Computed values

PBEsol+DMFT gives Cr4Al2SiC [P-6m2] a largest lasting moment of a d shell in the paramagnet of 1.240 μB, a largest instantaneous moment of a d shell of 2.354 μB and a mass enhancement of the quasiparticles of 2.001.
GLLB-SC gives B2PAs [R3m] (+2.4% biaxial strain in the (10-10) plane) a hole mass (harmonic mean over directions) of 0.259 m_e.